DFT results

GeBi2Te4 (R-3m); r²SCAN; theoretical direct gap E_g,dir: 0.897 eV [measured: band gap = 0.18 eV]
cesium hexafluoroantimonate(11-20) surface (R-3), 3.8 Å film; HSE06@PBE; electron affinity (EA): 3.06 eV
alpha-nickel monosulfide (P63/mmc); PBEsol; N(E) within ~0.4 eV of E_F: 0.702 states/eV per atom
3R-niobium disulphide; PBE+D3(BJ); N(E) within ~0.2 eV of E_F: 0.861 states/eV per atom; mean Fermi speed: 2.495 10⁵ m/s
ordered Mg0.25Zn0.75O, (010) slab, about 8 Å thick ({110} on the underlying tetragonal axes); LDA; ionization potential (IP): 6.13 eV
TaNb6P7 (P-6m2); PBE; theoretical ε(lowest unoccupied) − ε(highest occupied): 0.000 eV
ordered ZrS1.5Se0.5 (P3m1), neutral Se antisite on the S site (SeS) (site 3 of 3), 24-atom cell, from the pure elements; PBE+D3(BJ); formation enthalpy: 0.43 eV
ScInO3 (R3c); PBEsol; elastic modulus C33: 232.7 GPa; elastic modulus C44: 72.23 GPa
ScNi2Si2 (I4/mmm), neutral Ni antisite on the Si site (NiSi), 25-atom cell, from the pure elements; LDA (remark: doubtful: it includes the strain energy of another functional's geometry); formation enthalpy: 1.70 eV
SiC (P63/mmc), (10-10) surface, 4.9 Å film; PBEsol; electron affinity (EA): 5.78 eV [measured: SiC (4H, P63mc): electron affinity = 3.17 eV]
MnTaSe2Te2 (P-6m2), Mg substituting for Mn, 1 in 4; rVV10 (remark: not the ground state); ΔE_sub: -0.03 eV
c-boron nitride(110) surface, 5.1 Å film; PBEsol; ionization potential (IP): 6.52 eV